Q: What does r²SCAN+U shifted to the HSE06 gap give for Ti2O3 (titanium(III) oxide) [C2/m]?
A: The calculated onset above band gap is 0.23 eV, the onset of direct absorption at 10 per μm is 2.37 eV, the direct absorption at 589 nm is 0.88 per μm and the efficiency of an ideal solar cell 0.5 μm thick by direct absorption is 19.1 %.

Task: estimate the r²SCAN+rVV10 result for AgTeS2O8 [C2/m].
Answer: electron mass (at 3° from a) 4.7 m_e and electron mass (along b) 11 m_e

Q: What does r²SCAN+rVV10 shifted to the HSE06 gap give for Bi2Ba4O [P21/m]?
A: The refractive index at 589 nm (at 10° from c) is 3.62, the refractive index at 589 nm (along b) is 4.05 and the refractive index at 589 nm (at 32° from a) is 4.25.

Task: estimate the r²SCAN+rVV10 result for Tl3Cs3GeBr8 [R-3m].
Answer: distance to the next valence band 0.10 eV

Task: estimate the DFT-r2SCAN result for Pt2BaP3 [P21/c].
Answer: electron density of states mass 1.1 m_e, effective density of conduction states at 300 K 2.9e+19 per cm³, distance to the next conduction band 0.00 eV, hole mass 0.49 m_e, hole density of states mass 0.50 m_e and effective density of valence states at 300 K 8.9e+18 per cm³

Task: estimate the DFT-r2SCAN result for Zr4GaC2S [P-6m2].
Answer: formation energy -1.19 eV/atom

Q: What does r²SCAN+rVV10 give for KFrTe5 [Cm]?
A: The hole mass (along b) is 0.23 m_e, the hole mass (at 10° from the normal to the ab plane) is 0.49 m_e and the hole mass (at 10° from a) is 0.94 m_e.

Q: What does DFT-r2SCAN give for CuZr [Cm]?
A: The magnetisation is 0.029 T and the spin polarisation at Fermi level is 11 %.